Calculated properties

Formula  System  Functional  Remark  Result
antipolar orthorhombic (Pbca) HfO2 with Nd on 6.25% of the cation sites and compensating vacancies on 1.56% of the O sites  stress-free, one quasi-random Hf30Nd2O63 cell  DFT (r2SCAN)  not checked against measurements; 4f levels left out  calculated energy band gap (counting any defect levels) 4.61 eV
H/Si(100)-(2×1) (1 H on each dimer atom)  ordered monolayer of the alkene C4H8 (Si-H* + R-CH=CH2 → Si-CH2CH2R*, R = ethyl), packing density 3.38 molecules/nm², 2 per supercell  rev-vdW-DF2  -  mean number of adsorbate–substrate bonds 1 per molecule; mean bond length between adsorbate C and surface Si 1.91 Å
S on the Cu sublattice at the Σ5 (310)[001] symmetric tilt GB of θ-phase CuAl2  solute coverage of one atom per 0.91 nm²  DFT (r2SCAN)  not checked against measurements  change in ideal work of separation per segregant atom, Rice-Wang thermodynamic model, segregant at its most favourable site on either fracture surface (negative if embrittling) -1.83 eV; work of separation with solute minus that without, per area (solute at the most stable site of either fracture surface) -0.32 J m-2; FS segregation energy of the solute from a substitutional site in bulk CuAl2, minimum-energy site on either fracture surface (negative = bound) -2.51 eV
gaseous SnMe3(Me-amd)  Me-amd: N,N'-dimethylacetamidinato  PBE0-D3(BJ)  -  molecular dipole 1.75 D; E_HOMO -5.77 eV; calculated ΔE_HOMO-LUMO 5.43 eV; ZPVE 626.6 kJ mol⁻¹; standard-state entropy at 298 K 548 J/(mol K); wavenumber of the strongest IR-active mode in the harmonic approximation 1677 cm-1